Calculated properties

Compound, Symmetry, Case, experiment, Functional, Remark, Calculated band gap [eV]
Zr2Sn3Se10, C2/m, -, -, HSE12s, -, 1.2
AuAgIn, I4mm, "(110) surface, 11.2 Å film", -, PBEsol, -, 0.0
(100) IrCuB surface, "Fdd2, orthorhombic", film 8.6 angstroms in thickness, -, HSE06, -, 0.0
(11-20) Zr4GeC2As surface, "P-6m2, hexagonal", film 5.0 angstroms in thickness, -, HSE06, -, 0.0
MgAuIn, -, "(110)-oriented film, film thickness ~9 Å", -, HSE06, -, 0.0
Hf2PdSi2, "C2/m, monoclinic", -, -, r2SCAN-L, -, 0.0
(100) VIr5 surface, "Cmmm, orthorhombic", film 7.6 angstroms in thickness, -, HISS, -, 0.0
Zr4S3OH4Br4, "R3m, rhombohedral", -, -, LDA, -, 2.1
Ba3HfTiMnO9, "P3m1, trigonal", -, -, PBEsol+DMFT, -, 2.1
BaAg2HfSe4, I222, "(001) surface, 12.8 Å film", -, PBEsol, -, 1.2
(100) In2AlPAs2 surface, "I-4m2, tetragonal", film 8.3 angstroms in thickness, -, SCAN+rVV10, -, 1.4
(001) Pb5Sn2S7 surface, "P-1, triclinic", film 9.2 angstroms in thickness, -, HSE06, -, 1.2
(10-11) RuCo6 surface, "R-3, rhombohedral", film 8.3 angstroms in thickness, -, HSE06, -, 0.0
(110) Rb2KCoH6 surface, "Fm-3m, cubic", film 5.9 angstroms in thickness, -, HISS, -, 3.6
monoclinic Y2O3, C2/m, "(001) surface, 5.6 Å film", "bulk Y2O3 (cubic, Ia-3): band gap = 5.6 eV", HSE06, -, 2.2
(010) CuP4 surface, "P21/c, monoclinic", film 9.7 angstroms in thickness, -, r2SCAN+D3(BJ)-ATM, -, 0.0
(110) Sc2Au3Ag surface, "P4mm, tetragonal", film 9.9 angstroms in thickness, -, r2SCAN+SOC, -, 0.0
UPt, "Cmcm, orthorhombic", -, "UPt (phase not stated): band gap = 0 eV (a metal, no gap)", HSE06, -, 0.0
GeGaSbSe, "P3m1, trigonal", -, -, MS1, doubtful: the result may owe much to the strain of another method's geometry, 0.7
(100) MgBi2 surface, "C2/m, monoclinic", film 10.2 angstroms in thickness, -, HSE06, -, 0.0
Y6CSe5, "C2/m, monoclinic", -, -, OFR2, -, 0.0
Ag3ZnIn8, -, "(111) film, about 11 Å thick, with Al for the outermost In", -, HSE06, -, 0.0
TiNiAl2, "Cmcm, orthorhombic", -, -, r2SCAN+rVV10, -, 0.0
(100) Cu2HfS3 surface, "P21/m, monoclinic", film 6.0 angstroms in thickness, -, HSE06, -, 1.7